crystal; space group; theory; remark; formation energy [eV/atom]
NiCoPtSi6; I4mm; MACE-MPA-0 (machine-learned potential); -; -0.42
AlGaAs2; Cm; revPBE+D3; doubtful: it includes the strain energy of another functional's geometry; -0.44
SnSiC2; P63mc; r2SCAN; -; 0.34
Sc2BiLaO6; P-3m1; LDA; -; -3.18
CuMo2; P-3m1; PBEsol; -; 0.38
Hg3CdBr8; P-42m; PBE+D3(BJ); -; -0.72
WMoS4; P-6m2; PBE; doubtful: it includes the strain energy of another functional's geometry; -0.85
CeBrCl2; Pm; PBEsol; -; -2.17
Pb3SSeTe; I4mm; PBEsol; -; -0.44
Mo4Nb; I4/mmm; LDA; doubtful: it includes the strain energy of another functional's geometry; 0.32
Ba3ZrNb2O9; P-3m1; PBE; doubtful: it includes the strain energy of another functional's geometry; -2.98
VBiSnTe4; R3m; PBEsol; doubtful: it includes the strain energy of another functional's geometry; -0.26
Nb4CAs3; P3m1; PET-MAD-S 1.6 (machine-learned potential); -; -0.55
GeBiSbSe4; I-4m2; PBE; doubtful: it includes the strain energy of another functional's geometry; -0.18
VFeSb; F-43m; r2SCAN; -; -0.12
V5CN4; I4/m; revTPSS; doubtful: it includes the strain energy of another functional's geometry; -0.95